We ran DFT (r2SCAN) on Gd2O7Zr2 (Fd-3m) and found that its wavenumber of the softest optical phonon is 39 1/cm.
We ran r2SCAN+U+rVV10 on FeMoO7V (P-1) and found that its wavenumber of the softest optical phonon is 58 1/cm.
When natisite-type Li2O5SiV is calculated with r2SCAN+U, the wavenumber of the softest optical phonon is 104 1/cm.
We ran r2SCAN+rVV10 on BiSbSe2Te (R3m) and found that its wavenumber of the softest optical phonon is 40 1/cm and its maximum zone-center phonon frequency with LO-TO splitting is 186 1/cm.
When Mg2NiO6W (R3) is calculated with r2SCAN+U+rVV10, the wavenumber of the softest optical phonon is 183 1/cm.
When triclinic CuO4W is calculated with r2SCAN+U, the wavenumber of the softest optical phonon is 94 1/cm.
When Ca2VO3 (P-3m1) is calculated with r2SCAN+U, the wavenumber of the softest optical phonon is 177 1/cm.
We ran r2SCAN+rVV10 on Ba3NbO6 (P1) and found that its wavenumber of the softest optical phonon is 77 1/cm.
We ran r2SCAN+U+rVV10 on Fe2O5Sr2 (Ima2) and found that its wavenumber of the softest optical phonon is 111 1/cm.
We ran DFT (r2SCAN) on Cr4InLiS8 (F-43m) and found that its wavenumber of the softest optical phonon is 112 1/cm.
When InSe3Si (R-3) is calculated with r2SCAN+rVV10, the wavenumber of the softest optical phonon is 52 1/cm and the maximum zone-center phonon frequency with LO-TO splitting is 539 1/cm.
When MnO3Ti-II is calculated with r2SCAN+U, the wavenumber of the softest optical phonon is 160 1/cm.